calcite-type iron borate / r2SCAN (remark: not the ground state) / a-axis lattice constant 4.645 Å / lattice constant c 14.48 Å [measured: a = 4.626, c = 14.496 Å (calcite structure)]
NaInSe2 (R-3m), (11-20) surface, 7.9 Å film / PBEsol / calculated direct gap Eg,dir 1.825 eV
α-quartz silica (P3221, no. 154) / PBE0@PBE / calculated bandgap energy 8.44 eV [measured: band gap 9.0 eV (quartz, approximate)]
InGaAl6B4As12 (P1) / r2SCAN (remark: doubtful: it includes the strain energy of another functional's geometry) / E_mix (ref. GaAl3B2As6 and InAl3B2As6, both Cm) 1.217 meV per atom
Au3InGa2Sb2 (Pmm2, no. 25) / PBE / heat of formation -0.06 eV atom⁻¹
Zn6S2Se3Te (Pm, no. 6) / PBE0@PBE / calculated widest gap in the density of states around EF 2.454 eV / calculated energy gap between occupied and unoccupied states 2.454 eV
ordered MoS0.75Se1.25 (P3m1, no. 156), P at the Se position (site 5 of 5), dopant: P, 20% / r2SCAN (remark: doubtful) / total spin magnetic moment of the cell 0.386 Bohr magnetons / maximum local spin moment 0.196 Bohr magnetons
2H-copper gallium oxide (P63/mmc, no. 194), neutral Cu monovacancy, in-plane strain: -1% biaxial, plane: (0001), cell size: 32 atoms, μi = μi(pure element) / WC / formation enthalpy 1.31 eV
Ti2CSn MAX phase(11-20) surface (P63/mmc, no. 194), 7.9 Å thick layer / r2SCAN / electron work function 3.73 eV
Bi2Te3-type In2Te3 (R-3m), sheet, 1 layer / PBE / electron work function 5.27 eV
FeB-type titanium monosilicide(010) surface, 7.2 Å thick layer / LDA (VWN) / electronic density of states near the Fermi level (within about 0.2 eV) 0.716 states/eV per atom
W2MoS3Se3 (Cm), sheet, 1 layer / PET-OMat-S+D3(BJ) (machine-learned potential) / energy of cleavage 0.51 J m⁻²
ordered Sn0.5Ge0.5O2(010) surface (P21/c, no. 14), 7.0 Å thick layer / PBE / mean nearest-neighbor separation 1.905 Å / slab thickness between the outermost nuclei 6.741 Å / minimum atomic pair distance r_min 1.822 Å
ordered Ga0.5Al0.5P(010) surface (Pmc21, no. 26), 13.4 Å thick layer / PBE / surface energy per unit area 0.62 J m⁻²
ordered Ge0.5Si0.5O2(010) surface (P21/c, no. 14), 4.4 Å thick layer / HSE06@PBE / calculated direct gap Eg,dir 4.826 eV
NbWCr2N2(100) surface (P4/nmm, no. 129), 4.5 Å thick layer / r2SCAN (remark: doubtful) / electronic density of states near the Fermi level (within about 0.2 eV) 0.968 states/eV per atom
ordered AlSb0.5As0.5 (P-4m2, no. 115) / PBEsol (remark: doubtful) / mean electronic dielectric constant ε∞ 11.30
W2S3Te (Pmn21) / HSE06@PBE / calculated direct gap Eg,dir 1.620 eV
SiGe2 (C2221) / MACE-MPA-0 (machine-learned potential) / volume per atom 20.5 A^3/atom
3R-molybdenum diselenide, isolated sheet, 2 layers thick / MS2 (remark: doubtful) / IP 5.31 eV
GdSb, (001) film, about 9 Å thick / LDA / electron work function 4.11 eV
R-niobium pentoxide(110) surface, 7.3 Å thick layer / LAK / IP 7.10 eV [measured: Nb2O5 (phase not stated): ionisation energy 7.79 eV]
HfGeZrTiO8 (C2), neutral Cu interstitial, 24-atom cell, from the pure elements / MACE-MPA-0 (machine-learned potential) / formation enthalpy 3.74 eV
SnGe2SiO8 (Cmm2), neutral Ge vacancy (site 1 of 2), 24-atom cell / PBE / mean radial displacement of the defect's first coordination shell (positive outward) 0.101 Å / greatest distance moved by any host atom 0.166 Å
BiSb3S4Te2, isolated sheet / PBEsol (remark: doubtful) / CBM depth below vacuum 4.97 eV
epsilon-indium sulfide(10-11) surface, 5.5 Å thick layer / PBE / CBM depth below vacuum 4.72 eV
ordered Hf0.5Ti0.5O2(001) surface (P2/c, no. 13), 5.1 Å thick layer / HSE06 / CBM depth below vacuum 2.69 eV
zirconium nitride (ZrN) (Immm, no. 71) / r2SCAN / electronic density of states near the Fermi level (within about 0.4 eV) 0.326 states/eV per atom
RuNiGe2 (P21/m, no. 11) / PET-OMat-S (machine-learned potential) / heat of formation -0.25 eV atom⁻¹
ilmenite-type MnCoO3 / WC (remark: not the ground state) / calculated bandgap energy 0.00 eV
Ga3As2Sb(100) surface (C2, no. 5), 18.5 Å thick layer / GLLB-SC / calculated direct gap Eg,dir 1.153 eV
Ca4F6BrCl (Pm, no. 6) / PBEsol / mass density 3.153 g/cm3 / mean nearest-neighbor separation 2.356 Å / a-axis lattice constant 6.655 Å / lattice parameter b 3.844 Å / lattice constant c 8.324 Å / lattice parameter β (conventional cell) 105.5 °